First-principles data

hydroxylated alpha-phase Al₂O₃ (0001) with 15.3 × 10¹⁴ bridging OH groups per cm², surface Al atom (bonded to 6 O; 0.9 Å below the surface's top heavy atom; one of 7 alike); r2SCAN ΔSCF on r2SCAN+rVV10 geometries; core-level Al 2p3/2 binding-energy shift (relative to the substrate's own line): -0.05 eV; initial-state part of the Al 2p3/2 shift (relative to the substrate's own line): -0.28 eV; final-state (screening) part of the Al 2p3/2 shift (relative to the substrate's own line): 0.23 eV